ωB97X-D3(BJ) predicts that the reaction of Sn(CH3)(NH2)3 with NH3 to form Sn(NH2)4 and CH4 in the gas phase has a newly formed Sn–N bond distance in product 1 of 2.01 Å, a Mayer's bond order for the new tin-nitrogen bond in the first-listed product of 0.99, a net atomic charge of Sn in the first product by Hirshfeld partitioning of 0.68 e, a distance between the newly bonded H and C atoms in the second product of 1.10 Å and a MBO(H–C) for the new bond in the second product of 1.00.